DFT results

We ran r2SCAN+D3(BJ) on trigonal Mo2S2SeTe (P3m1, trigonal) (-1% biaxial strain in the (0001) plane) and found that its volume is 19.8 Å³ per atom. We ran DFT-HSE06 on D03-ordered triiron aluminide (-3.6% uniaxial strain along [111]) (remark: doubtful: the cells may be in different spin or electronic states, so their differences needn't come from the stated change) and found that its magnetic moment is 2.05 μB per atom. In the lab, unstrained Fe3Al (Fm-3m) shows a saturation moment per atom of 1.3 μB. When K2BaSiSe4 (I-42m) is calculated with MACE-MPA-0 (machine-learned potential) (remark: without LO-TO splitting), the highest zone-center phonon is 376 cm⁻¹. When triclinic Ga2TeSe2 (P1, triclinic) (-2.4% biaxial strain in the (001) plane) is calculated with DFT-r2SCAN, the lattice constant a is 6.733 Å, the lattice constant b is 6.761 Å, the lattice constant c is 6.963 Å, the density is 5.329 g/cm³, the mean distance to the nearest neighbour is 2.419 Å and the shortest distance from Se to its first shell of neighbours is 2.331 Å. When cubic Rb2AgNiF6 (Fm-3m, cubic) is calculated with LAK, the magnetic moment is 0.10 μB per atom. When orthorhombic Al2ZrO5 (Cmcm, orthorhombic) is calculated with DFT-HSE06, the electron effective mass is 1.28 electron masses. We ran DFT-PBEsol on LiYbAu2P2 (P-3m1) (on the lattice of LiYbCu2P2) and found that its theoretical band gap is 0.00 eV. We ran SevenNet-0 (machine-learned potential) on Au3Pd (I4/mmm) and found that its elastic constant C44 is 26.81 GPa, its Poisson's ratio (Hill average) is 0.432, its longitudinal speed of sound in a polycrystal is 3.200 km/s, its transverse speed of sound in a polycrystal is 1.106 km/s and its elastic Debye temperature is 144.4 K. We ran HSE06+D3 on S (C2/c) (+1.5% biaxial strain in the (100) plane) and found that its longest distance from S to its first shell of neighbours is 2.054 Å and its strain normal to the (100) plane is -2.274 %. When monoclinic cobalt phosphosulfide (P21/c, monoclinic) is calculated with DFT-PBEsol (remark: doubtful: the gap is so narrow that the bands may be inverted), the electron effective mass is 1.42 electron masses. When VMnIrRh (Pmmm) (+4.5% biaxial strain in the (001) plane) is calculated with DFT-r2SCAN (remark: doubtful), the density of states within about 0.2 eV of the Fermi level is 0.973 states/eV per atom, the mean Fermi velocity is 3.410 10⁵ m/s, the spin polarisation near the Fermi level is -18.65 %, the largest spin moment on one atom is 3.564 μB, the orbital moment of the most magnetic element is 0.022 μB and the energy relative to the unstrained cell is 43.69 meV/atom. We ran r2SCAN+D3(BJ) on TaSe5 (Cmcm) (at 4.5 GPa) and found that its theoretical band gap is 0.00 eV.